Computed values

With r²SCAN-D4/SMD//B3LYP-D4, we obtain for the aqueous cleavage of the Si-H bond of SiH-H on an edge of a ten-atom cage cut from silicon and capped with H, as on a (100) face (a cluster model of silicon) by F⁻ with NH4⁺ (3 further explicit waters, etchant at 1 mol/L, its parts already together, direct path with no adduct) (remark: this method missed its lab check; a lower path may exist) an effective activation Gibbs energy at 25 °C (maximum rise above the lowest preceding minimum, reactants included) of 86.6 kJ/mol and a log10 of the per-bond transition state theory rate in s⁻¹ at 25 °C with 1 M preformed etchant complex of -2.4.